Simulation summary

r²SCAN run on the Σ9 (110)/(-7-78)[1-10] asymmetric tilt grain boundary in bcc Mo finished: d_min(Mo-Mo) = 2.40 angstrom
r²SCAN run on the (314) twin boundary in C11b MoSi2 finished: d_min(Mo-Mo) = 3.10 angstrom, d_min(Mo-Si) = 2.42 angstrom, d_min(Si-Si) = 2.24 angstrom